{"compound": "WCrCN", "space_group": "I-4m2", "system": "at 4 GPa", "method": "PBEsol", "cell volume per atom [Å³/atom]": 9}
{"compound": "Ge2Si", "space_group": "Fm-3m", "method": "PBEsol", "remark": "without LO-TO splitting", "highest phonon wavenumber at q = 0 (without LO–TO splitting) [cm-1]": 234}